DFT results

## fivefold site on the (01-12) surface of CrF₃, top Cr atom (originally bonded to 5 F) carrying 3 hfac (the surface has 3 F fewer), 1.27 nm^2 surface supercell
r2SCAN+rVV10 results
remark: a state may be metastable; crowded by its periodic images
atomic charge of Cr from Bader analysis: 2.06 e
sum of the Bader charges of the ligands: -1.98 e
outward shift of the Cr atom: 1.39 Å
minimum bond length of the Cr atom to the surface: 1.91 Å
remaining back-bond count of the Cr atom to the surface: 3

## AlGaSb₂ (P-4m2), Al-site Cr (Cr_Al), atomically ordered alloy
r2SCAN+rVV10 results
Bader charge of the Cr atom in charge state 0: 0.78 e
Bader charge of the Cr atom in charge state -1: 0.72 e
Bader charge of the Cr atom in charge state -2: 0.60 e